anatase HfO<sub>2</sub> (I4<sub>1</sub>/amd, #141) / r2SCAN meta-GGA / electron effective mass: 0.62 m_0
ordered Ge<sub>1.5</sub>Si<sub>1.5</sub>N<sub>4</sub> (Pm, #6) / DFT (PBEsol) / electron effective mass: 0.37 m_0
YScSi2O7 (C2), +0.8% biaxial strain in the (100) plane / DFT (PBEsol) / electron effective mass: 1.93 m_0
CrMoO<sub>6</sub>, two-dimensional structure, biaxial strain ε<sub>∥</sub> = -0.5% / r2SCAN meta-GGA / electron effective mass: 1.01 m_0
Al<sub>5</sub>B<sub>2</sub>As<sub>7</sub> (R3m, #160) / r2SCAN meta-GGA / electron effective mass: 0.12 m_0
Sc4In2GaAlN8 (Cm), +4.5% uniaxial strain along [010], other dimensions held / DFT (PBEsol) / electron effective mass: 0.45 m_0
GeSiO4 (P21), -3.6% biaxial strain in the (100) plane / DFT (PBE) / electron effective mass: 0.56 m_0
InGa2Al3P6 (Pm), +1.5% biaxial strain in the (010) plane / DFT (PBEsol) (remark: doubtful) / electron effective mass: 0.39 m_0
BaHI (P4/nmm, #129), sheared by +2.25% between the [100] and [001] axes / DFT-LDA / electron effective mass: 0.45 m_0
alpha-WO<sub>3</sub> (P4/nmm, #129) / r2SCAN+rVV10 (remark: doubtful) / electron effective mass: 0.25 m_0; vs expt.: WO3 (P21/c): electron mass = 0.9 m_e (298 K, approximate value)
LuBiAl<sub>2</sub>O<sub>6</sub> (P4/mmm, #123) / r2SCAN+rVV10 / electron effective mass: 0.35 m_0
rhombohedral BaTiO<sub>3</sub>, under biaxial strain of +1.2% in the (0001) plane / vdW-DF-cx / electron effective mass: 1.14 m_0; vs expt.: unstrained BaTiO3 (phase not stated): electron mass = 10 m_e (smallest effective mass, slightly oxygen-deficient)
YScNb<sub>2</sub>O<sub>8</sub> (P2, #3), (001) plane strained biaxially by +1.5%, remaining dimensions unchanged / DFT (PBEsol) / electron effective mass: 2.70 m_0
ordered W<sub>0.5</sub>Mo<sub>0.5</sub>Se<sub>2</sub> (P-6m2, #187), under biaxial strain of +0.8% in the (0001) plane / DFT-LDA / electron effective mass: 0.49 m_0
baddeleyite (ZrO<sub>2</sub>), under biaxial strain of +1% in the (001) plane / DFT (PBE) (remark: doubtful) / electron effective mass: 1.45 m_0
ordered Na<sub>0.5</sub>Li<sub>0.5</sub>S (P6<sub>3</sub>/mmc, #194), under biaxial strain of +1.5% in the (0001) plane / r2SCAN meta-GGA / electron effective mass: 0.46 m_0